When a C atom (bonded to 3 H and C) of intact adsorbed Pt(MeCp)Me3 on adsorbate-free Co(0001) (adsorbate coverage of 1.19 per nm²) is calculated with r²SCAN on r²SCAN+rVV10 geometries (remark: at best metastable, as a reacted form is lower), the Bader charge of C (ground state) is 0.07 e, the Bader charge of C (with the core hole, counting its charge) is -1.15 e and the adsorbate's gain of Bader electrons with the core hole (which overstates the charge transfer) is 0.53. When a C atom (in CF; bonded to F, and to 4 W of the surface) of reacted CF3 (split into CF (on W) and 2 × F (on W)) on adsorbate-free W(110) (adsorbate coverage of 0.88 per nm²) is calculated with r²SCAN on r²SCAN+rVV10 geometries (remark: other products may be lower), the Bader charge of C (ground state) is -0.41 e, the Bader charge of C (with the core hole, counting its charge) is -0.74 e and the adsorbate's gain of Bader electrons with the core hole (which overstates the charge transfer) is 1.07.